{"compound": "bare Ru(0001) surface", "system": "reaction [C6H5S]* + Hf(NMe2)4 → NMe2* + [C6H5S]Hf(NMe2)3* (Hf(NMe2)4 = tetrakis(dimethylamido)hafnium) at a full inhibitor layer of benzenethiol (bound by PhSH → C6H5S* + ½ H2; 1.9 per nm²), surface cell area 1.57 nm², p = 10 Pa", "method": "transition-state theory on r²SCAN+rVV10", "remark": "not checked against measurements; from a constrained structure, not a true saddle; the product can fall back, so it assumes a further step that takes 1 s; with estimated vibrations", "log10 of the net rate per site in s⁻¹, ignoring competing reactions (150 °C)": -16.9, "log10 of the net rate per site in s⁻¹, ignoring competing reactions (250 °C)": -17.5, "log10 of the net rate per site in s⁻¹, ignoring competing reactions (350 °C)": -17.8}
{"compound": "bare Mo(110)", "system": "reaction AlCl3 → AlCl2* + Cl* at a full inhibitor layer of aniline (bound by aniline → C6H6N* + ½ H2; 2.6 per nm²), 1.54 nm² cell, gas at 10 Pa", "method": "transition-state theory on optB88-vdW//r²SCAN+rVV10", "remark": "not checked against measurements; the inhibitors move aside, over an unknown barrier; the product can fall back, so it assumes a further step that takes 1 s; with estimated vibrations", "log10 of the net rate per site in s⁻¹, ignoring competing reactions (150 °C)": -15.7, "log10 of the net rate per site in s⁻¹, ignoring competing reactions (250 °C)": -12.7, "log10 of the net rate per site in s⁻¹, ignoring competing reactions (350 °C)": -10.7}
{"compound": "bare Cu(100) surface", "system": "reaction [C4H9S]* + MoCl5 → Cl* + [C4H9S]MoCl4 at a full inhibitor layer of butanethiol (bound by BuSH → C4H9S* + ½ H2; 5.9 per nm²), surface cell area 1.01 nm², p = 10 Pa", "method": "transition-state theory on optB88-vdW//r²SCAN+rVV10", "remark": "not checked against measurements; a lower path may exist; an inhibitor lifts off the surface, over an unknown barrier; each molecule is taken to wait as the bound ion; from a constrained structure, not a true saddle; includes a rearrangement of the surface; other bonds change too; the adsorbed precursor is ionized, so this holds only at about one per cell; the top may be a constrained point on the way into the layer; with estimated vibrations", "log10 of the net rate per site in s⁻¹, ignoring competing reactions (250 °C)": -9.5, "log10 of the net rate per site in s⁻¹, ignoring competing reactions (400 °C)": -7.6, "log10 of the net rate per site in s⁻¹, ignoring competing reactions (550 °C)": -6.3}
{"compound": "amorphous SiO2 with 4.1×10¹⁴ OH/cm²", "system": "reaction AlHMe2 → AlC2H6* + H* (AlHMe2 = hydridodimethylaluminium) at a full inhibitor layer of (dimethylamino)trimethylsilane (bound by SiMe3(NMe2) + H* → SiC3H9* + C2H7N; 2.8 per nm²), less one molecule per cell,, surface cell area 1.45 nm², p = 10 Pa", "method": "transition-state theory on optB88-vdW//r²SCAN+rVV10", "remark": "not checked against measurements; one patch of a glass that a learned potential made; the product can fall back, so it assumes a further step that takes 1 s; the slab has a lower form; with estimated vibrations", "log10 of the net rate per site in s⁻¹, ignoring competing reactions (150 °C)": 1.5, "log10 of the net rate per site in s⁻¹, ignoring competing reactions (250 °C)": -1.0, "log10 of the net rate per site in s⁻¹, ignoring competing reactions (350 °C)": -3.2}
{"compound": "bare W(110) surface", "system": "reaction SiH2(NEt2)2 → SiH(NEt2)2* + H* (SiH2(NEt2)2 = bis(diethylamino)silane) at a full inhibitor layer of butanethiol (bound by BuSH → C4H9S* + ½ H2; 6.1 per nm²), surface cell area 1.48 nm², p = 10 Pa", "method": "transition-state theory on r²SCAN+rVV10", "remark": "not checked against measurements; from a constrained structure, not a true saddle; the final products' energy is unknown; the inhibitors move aside, over an unknown barrier; with estimated vibrations", "log10 of the net rate per site in s⁻¹, ignoring competing reactions (150 °C)": -99.4, "log10 of the net rate per site in s⁻¹, ignoring competing reactions (250 °C)": -81.0, "log10 of the net rate per site in s⁻¹, ignoring competing reactions (350 °C)": -68.6}
{"compound": "bare TiN(100)", "system": "reaction Co(CO)3(NO) → Co(CO)3* + NO* at a full inhibitor layer of aniline (bound by aniline → C6H6N* + ½ H2; 4.5 per nm²), 1.78 nm² cell, gas at 10 Pa", "method": "transition-state theory on optB88-vdW//r²SCAN+rVV10", "remark": "not checked against measurements; a higher saddle may lie on the way; no saddle was found; the product can fall back, so it assumes a further step that takes 1 s; the products lie above the transition state; with estimated vibrations", "log10 of the net rate per site in s⁻¹, ignoring competing reactions (150 °C)": -35.2, "log10 of the net rate per site in s⁻¹, ignoring competing reactions (250 °C)": -31.5, "log10 of the net rate per site in s⁻¹, ignoring competing reactions (350 °C)": -28.9}
{"compound": "Si(100)-(2×1), with one OH and one H on each dimer, and every OH on the same side of the row", "system": "reaction Si-H* + Ru(tmm)(CO)3 → Si-Ru(CO)3(tmm·H)* (Ru(tmm)(CO)3 = tricarbonyl(trimethylenemethane)ruthenium), 1.18 nm² cell, gas at 10 Pa", "method": "transition-state theory on HSE06-D3(BJ)//r²SCAN+rVV10", "remark": "r2SCAN+rVV10 missed its lab check on sticking probabilities; from a constrained structure, not a true saddle; the product can fall back, so it assumes a further step that takes 1 s; with estimated vibrations", "log10 of the net rate per site in s⁻¹, ignoring competing reactions (150 °C)": -13.8, "log10 of the net rate per site in s⁻¹, ignoring competing reactions (250 °C)": -11.4, "log10 of the net rate per site in s⁻¹, ignoring competing reactions (350 °C)": -9.8, "log10 of the net rate per site in s⁻¹, ignoring competing reactions (450 °C)": -9.6}
{"compound": "HfO2 (amorphous, bare surface)", "system": "reaction Ru(tmm)(CO)3 → Ru(tmm)(CO)2* + CO (Ru(tmm)(CO)3 = tricarbonyl(trimethylenemethane)ruthenium) at a full inhibitor layer of aniline (bound by aniline → C6H6N* + H*; 1.7 per nm²), surface cell area 1.19 nm², p = 10 Pa", "method": "transition-state theory on rev-vdW-DF2//r²SCAN+rVV10", "remark": "not checked against measurements; an unconfirmed saddle; one patch of a glass that a learned potential made; with estimated vibrations", "log10 of the net rate per site in s⁻¹, ignoring competing reactions (150 °C)": -17.7, "log10 of the net rate per site in s⁻¹, ignoring competing reactions (250 °C)": -14.5, "log10 of the net rate per site in s⁻¹, ignoring competing reactions (350 °C)": -12.3}
{"compound": "hydroxylated monoclinic ZrO2(-111), with 4.5 bridging OH per nm², carrying the product of Ru(C6H6)(chd) → Ru(C6H6)* + chd", "system": "reaction Ru(C6H6)* + H2 → RuH(C6H6·H)*, surface cell area 1.33 nm², p = 10 Pa", "method": "transition-state theory on rev-vdW-DF2//r²SCAN+rVV10", "remark": "not checked against measurements; a lower path may exist; the path runs on past a lower product; the product can fall back, so it assumes a further step that takes 1 s; with estimated vibrations", "log10 of the net rate per site in s⁻¹, ignoring competing reactions (150 °C)": -12.1, "log10 of the net rate per site in s⁻¹, ignoring competing reactions (250 °C)": -11.9, "log10 of the net rate per site in s⁻¹, ignoring competing reactions (350 °C)": -11.8, "log10 of the net rate per site in s⁻¹, ignoring competing reactions (450 °C)": -11.8}